Computed values

| Compound | Space group | Functional | Remark | Result | experiment |
|---|---|---|---|---|---|
| AlLaMgPb2 | P3m1 | r2SCAN | - | average DOS within approximately ±0.2 eV of the Fermi level 0.126 states/eV per atom | - |
| Au4BCu2Sc2 | I4/mmm | HSE06 | without LO-TO splitting | top zone-centre optical mode 523 cm-1 | - |
| CoCuGe4Mn2Y2 | C222 | r2SCAN+rVV10 | - | magnetic moment per atom 0.82 μB per atom | - |
| In2S3 | C2/m | SCAN+rVV10 | - | formation energy -0.74 eV/atom | In2S3 (I41/amd): formation enthalpy = -356 kJ/mol |